Simulation summary

Compound; Space group; Case; Theory; Remark; E_form [eV/atom]
CaZnAsCl; R-3m, no. 166; free-standing 2D crystal, 1 layer; LDA; -; -1.41
PbGeSi16C2; Cm, no. 8; -; GGA-PBEsol; -; 0.28
MgLaRu; P-62m; -; HSE; doubtful: it includes the strain energy of another functional's geometry; -0.19
GaAl2PAs2; Immm, no. 71; -; HSE; doubtful: it includes the strain energy of another functional's geometry; -0.21
PtSnNb2S8; Pm, no. 6; -; HSE; doubtful: it includes the strain energy of another functional's geometry; -0.74
Ni3CN; Cmcm, no. 63; -; AM05; doubtful: it includes the strain energy of another functional's geometry; 0.39
Tl2CdGeS4; I-42m; -; PET-MAD-S 1.6 (machine-learned potential); -; -0.61
Y2GeCl2; P-3m1, no. 164; -; mBEEF; doubtful: it includes the strain energy of another functional's geometry; -1.88
Ti5SiCN3; Imm2, no. 44; -; PET-MAD-S 1.6 (machine-learned potential); -; -1.31
Pt8Sn; I4/mmm, no. 139; -; r2SCAN+SOC; doubtful: it includes the strain energy of another functional's geometry; -0.14
Co4Ni; C2/m, no. 12; -; GGA-PBEsol; -; 0.01
CuAgIn2Sn2Se8; Imm2, no. 44; -; PET-OMAD-S (machine-learned potential); -; -0.35
Sc5AgSe8; F-43m, no. 216; -; GGA-PBEsol; -; -1.48
ScIrBi; F-43m, no. 216; -; GGA-PBEsol; -; -0.60
Ti2TaMn3; P4/mmm, no. 123; -; AM05; doubtful: it includes the strain energy of another functional's geometry; -0.27
Rh2Cu2Zn3; R-3m, no. 166; -; PET-OMat-S (machine-learned potential); -; -0.22
Mg4NbRh5; P4/mmm, no. 123; -; r²SCAN; -; -0.52
ordered CsLiCd0.5Hg0.5Se2; C222, no. 21; -; HSE; -; -1.10
RbTlIn2I4; P2/m, no. 10; -; GGA-PBEsol; -; -0.86
ScTiPd3Au4; Cm; -; GGA-PBEsol; -; -0.59
NiCo2Ge2; P-6m2; -; GGA-PBEsol; not the ground state; -0.18
TiMnS4; P2/m; sheet, 1 layer; rVV10; -; -0.96
Mg2Co4As3P; Amm2; -; GGA-PBEsol; -; -0.39
FePt5; C2/m; -; GGA-PBEsol; -; -0.11